First-principles data

* LiNbO3-type ZnTiO₃, magnesium substituting for titanium (Mg_Ti), 12.5% Mg: DFT (PBEsol) calculated largest spacing between adjacent energy levels near the Fermi level 2.773 eV, calculated HOMO-LUMO energy gap ΔEHL 0.000 eV [lab value: undoped ZnTiO3 (R-3): band gap 3.1 eV]
* TmNi₄Au (F-43m): PBEsol+DMFT maximum PM-phase persistent d-shell moment 0.187 μ_B, max. instantaneous d moment 1.015 μ_B
* α-Cs₂CdI₄ (P2₁/m), calcium substituting for cadmium (Ca_Cd), 1 in 4: MACE-MPA-0 (machine-learned potential) (remark: doubtful: it relaxed to a cell whose proportions differ from the given one's by over 8%) substitutional energy -2.5 eV
* Y2ScAlO6 (R-3), Pb substituting for Sc, 1 in 4: r2SCAN+rVV10 net magnetic moment of the simulation cell (spin only) 1 μ_B, maximum local spin moment 0.267 μ_B
* AuCuAl (Ama2): DFT (PBEsol) (remark: doubtful) density of states within about 0.4 eV of the Fermi energy 0.259 states/eV per atom
* Ti₂Co₇, (001) thin film, about 12 Å thick, with Ir for the outermost Co: DFT (r2SCAN) (remark: doubtful) magnetization M 0.8 μB per atom
* MgCd2HgTe4 (R3m), (11-20) surface, 9.2 Å film: HISS calculated energy band gap 2.3 eV
* CrGeO4 (I41md), (110) surface, 8.8 Å film: hybrid DFT (HSE06) (remark: doubtful) calculated energy band gap 0.5 eV
* BaNi₃P₂(100) surface (C2/m), 19.8 Å film: DFT (r2SCAN) vacuum work function 3.3 eV
* Zr2Zn3Al3 (Pmmm), Ti substituting for Zr, 1 in 8: hybrid DFT (HSE06) substitutional energy 0.6 eV
* YScTe(100) surface (P4/nmm), 8.4 Å film: hybrid DFT (HSE06) density of states within about 0.2 eV of the Fermi energy 0.668 states/eV per atom
* B2PSb (R3m), (11-20) surface, 8.6 Å film: hybrid DFT (HSE06) (remark: doubtful: it includes the strain energy of another functional's geometry) surface energy per unit area 1.2 J m⁻²
* IrBiS(100) surface (Pca2₁), 12.3 Å film: DFT (PBEsol) surface energy per unit area 1.1 J m⁻²
* ordered Rb₂S₀.₅Se₀.₅(101) surface (P4/mmm), 13.5 Å film: MS0 (remark: doubtful: it includes the strain energy of another functional's geometry) surface energy per unit area 0.2 J m⁻²
* KNa₃Ag₂SbBi (Pm): DFT (PBEsol) polycrystalline P-wave velocity 2.863 km s⁻¹, polycrystalline shear wave velocity 1.575 km s⁻¹, elastic Debye temperature θD 171.6 K
* NiCu2Al (I4/mmm), (100) surface, 5.3 Å film: AM05 (remark: doubtful: it includes the strain energy of another functional's geometry) surface energy per unit area 2.3 J m⁻²
* Rb₂CuVS₄(010) surface (Fddd), 6.6 Å film: DFT (PBEsol) calculated smallest valence-to-conduction band gap at the same k-point 1.449 eV
* TaW2MoSe8 (P-6m2), neutral W vacancy, 36-atom cell: rVV10 density of states within about 0.4 eV of the Fermi energy 0.463 states/eV per atom
* K₄AuCl₃ (Pm-3m), selenium substituting for chlorine (Se_Cl), 1 in 12: DFT (r2SCAN) net magnetic moment of the simulation cell (spin only) 1 μ_B, maximum local spin moment 0.753 μ_B
* Au₃Ag₇In₂ (P3m1), neutral gold-on-silver antisite (Au_Ag) (site 3 of 7), 48-atom cell: r2SCAN+rVV10 density of states within about 0.4 eV of the Fermi energy 0.307 states/eV per atom
* TaNbCo₅Ni (P4/mmm), iron substituting for cobalt (Fe_Co) (next to 8 Co and 4 Nb), 1 in 20: DFT (r2SCAN) (remark: doubtful: the cells may be in different spin or electronic states, so their differences needn't come from the stated change) atomic volume change ΔΩ/Ω0 1.553 %
* Rb₂PdH₄ (P4₂/mnm), gold substituting for palladium (Au_Pd), 1 in 8: HSEsol (remark: doubtful: the cell isn't fully relaxed) calculated largest spacing between adjacent energy levels near the Fermi level 3.552 eV, calculated HOMO-LUMO energy gap ΔEHL 0.514 eV, net magnetic moment of the simulation cell (spin only) 1 μ_B, maximum local spin moment 0.079 μ_B
* CuAlSnSe₄ (I-4): DD-r2SCANH calculated largest spacing between adjacent energy levels near the Fermi level 1.892 eV, calculated HOMO-LUMO energy gap ΔEHL 1.892 eV [lab value: CuAlSnSe4 (tetragonal): band gap 1.9 eV]
* cubic NbC: SOGGA density of states within about 0.4 eV of the Fermi energy 0.381 states/eV per atom
* TiTaO4 (P2/c), (010) surface, 5.6 Å film: PBEsol+DMFT maximum PM-phase persistent d-shell moment 0.963 μ_B, max. instantaneous d moment 1.341 μ_B
* HfRhPdSn(110) surface (F-43m), 9.2 Å film: DFT (PBEsol) surface energy per unit area 1.4 J m⁻²
* Sc₂PbZrO₆ (R3): hybrid DFT (HSE06) calculated largest spacing between adjacent energy levels near the Fermi level 4.352 eV, calculated HOMO-LUMO energy gap ΔEHL 4.352 eV
* ordered Mg₀.₆₂₅Zn₀.₃₇₅O (P2/m), neutral vacancy on the magnesium sublattice (V_Mg) (site 2 of 3), 32-atom cell: vdW-DF2 net magnetic moment of the simulation cell (spin only) 1.975 μ_B, maximum local spin moment 0.242 μ_B
* Ir₂Rh₃Pt₂ (C2/m): DFT (r2SCAN) elastic Debye temperature θD 404.4 K
* CrIr2Ru3 (Amm2): DFT (r2SCAN) E_form 0.0 eV per atom
* SrTcO3, (110) film, about 10 Å thick (on the ordered crystal's own axes), with Se for the outermost O: DFT (PBEsol) conduction band minimum below the vacuum level 4.3 eV
* L12 AuCu₃ (Pm-3m), lead substituting for gold (Pb_Au), 1 in 8: r2SCAN+rVV10 (remark: doubtful: it includes the strain energy of another functional's geometry) substitutional energy 1.3 eV